DFT results

When a surface Mo atom (bonded to 10 Mo, and to I of the adsorbate; level with the adsorbate-free surface's top heavy atom; one of 6 alike) beside reacted SiH2I2 (split into Si (on Mo), 2 × H (on Mo) and 2 × I (on Mo)) on bare Mo(110) (coverage 0.89 per nm²) is calculated with RPBE ΔSCF on r2SCAN+rVV10 geometries (remark: its lab check passed, but had no case like this; other products may be lower), the Fermi-referenced Mo 3d5/2 XPS binding energy calibrated to a single measured peak is 227.63 eV and the Mo 3d5/2 core-level shift with respect to the substrate line is -0.26 eV.